Computed values

PBE predicts that NpRu2Si2 in I4/mmm, #139 has a heat of formation of -0.60 eV atom⁻¹.

r2SCAN predicts that NaLiSe in Pnma, #62 has a calculated energy gap of 3.30 eV.